{"formula": "Pb₂HfZrO₆", "sg": "P4/mmm, no. 123", "xc": "PBEsol", "theoretical density [g/cm3]": 9.227, "average nearest-neighbor distance [angstrom]": 2.228, "a-axis length [angstrom]": 5.834, "length of lattice vector c [angstrom]": 4.124, "average bond length from Pb to its 12 closest atoms [angstrom]": 2.917}
{"formula": "GaAl₄AsSb₄(0 1 0)", "sg": "P1, no. 1", "case": "t_film = 6.5 Å", "xc": "PET-OMat-S+D3(BJ) (machine-learned potential)", "surface energy [J/m²]": 0.77}
{"formula": "PtPdNi2", "sg": "Pmmm", "case": "(110) surface, 6.5 Å film", "xc": "LDA", "net magnetization [μ_B/atom]": 0.55}
{"formula": "Ga₅AlP₄As₂", "sg": "P3m1, no. 156", "xc": "PBEsol+D3(BJ)", "computed max. energy gap near EF [eV]": 0.392, "computed gap between the highest occupied and lowest unoccupied levels [eV]": 0.392}